Simulation summary

In4GaB2P7 (Imm2), +1% biaxial strain in the (010) plane by HSE12 → theoretical band gap 1.29 eV
Sc2Sb (#129) by HSE03 → theoretical band gap 0.00 eV
Au4BSi (#12) by DFT-r2SCAN → theoretical band gap 0.00 eV
ordered Al2S0.5Se2.5 (#12) by AM05 (remark: doubtful: the gap is so narrow that the bands may be crossed or inverted) → theoretical band gap 0.12 eV
CaTiIrAl (#129), -1.5% biaxial strain parallel to (110), zero out-of-plane strain by DFT-HSE06 → theoretical band gap 0.00 eV
Pb2CdSnSe2S2 (Pm), -1.6% biaxial strain in the (100) plane by DFT-PBEsol → theoretical band gap 0.00 eV
Mg2Y3Tl (#164) by r²SCAN+rVV10 → theoretical band gap 0.00 eV
InGa3Al4As8 (C2) by r²SCANh → theoretical band gap 1.74 eV
TeSe2 (#164) by EV93 → theoretical band gap 0.25 eV
K2AgMnBr6 (#12), magnetic moments reversed on every other (001) plane by DFT-PBEsol (remark: doubtful: the gap is so narrow that the bands may be crossed or inverted) → theoretical band gap 0.09 eV
ordered Cd2Mg0.5Hg0.5BeTe4 (#44), [001], [010] shear strain component = +3.6% by PBE0 → theoretical band gap 2.32 eV
UCu2P2O10 (#12) by DFT-HSE06 → theoretical band gap 3.86 eV
ordered Cs1.5Rb0.25K0.25HgP (#8), lattice parameters set to Cs6RbKAu4P4 values by DFT (LDA) → theoretical band gap 0.00 eV
Ti6Co5Ir (#71), uniaxially strained by -1% along [010] by DFT-HSE06 → theoretical band gap 0.00 eV
tellurium dioxide (#46) by HSE06+D3 → theoretical band gap 3.96 eV; vs expt.: TeO2 (α, P41212): optical gap = 3.75 eV
LaMoSbO6 (P312) by vdW-DF-cx → theoretical band gap 1.24 eV
Mg3NbIr4 (#123) by HISS → theoretical band gap 0.00 eV
C12H12N2Te2 (#2), at p = 2 GPa by HSE06+D3(BJ) → theoretical band gap 1.94 eV
Ti4NiAg (#123), (110)-plane biaxial strain: +1% by DFT-HSE06 → theoretical band gap 0.00 eV
B2PAs (R3m), +2.4% biaxial strain in the (10-10) plane by DD-PBE0 → theoretical band gap 1.32 eV
VCo (#129) by LDA+SOC → theoretical band gap 0.00 eV
Hf2VW3 (P4/mmm) by DFT-HSE06 → theoretical band gap 0.00 eV
ZrTi3S8 (R-3m) by HSE06+D3 → theoretical band gap 0.80 eV
W3MoSe6Te2 (Pmm2) by HSEsol → theoretical band gap 1.21 eV
FeMg6Ge2 (#189), (11-20)-plane biaxial strain: -1.5% by DFT-PBEsol → theoretical band gap 0.00 eV
ZrHf2TaSi4 (Pmmm) by DFT-r2SCAN → theoretical band gap 0.00 eV
KVCl6 (#216), +2% [111] uniaxial strain, lateral dimensions fixed by RS-DDH → theoretical band gap 2.85 eV
CV2 (#60), uniaxially strained by -2% along [100] by PBEsol+DMFT → theoretical band gap 0.00 eV; vs expt.: unstrained VC0.5 (alloy, orthorhombic, Pbcn): band gap = 0 eV (a metal, no gap)
CsKLiSb (#11) by DFT-HSE06 → theoretical band gap 1.70 eV
Bi2Si2O7 (C2/m) by DFT-HSE06 → theoretical band gap 3.50 eV
Co3Ni2Cu2 (#160), at p = 6 GPa by MS-B86bl → theoretical band gap 0.00 eV
AlBN2 (#156), +1.5% biaxial strain parallel to (0001), zero out-of-plane strain by PBE0 → theoretical band gap 6.38 eV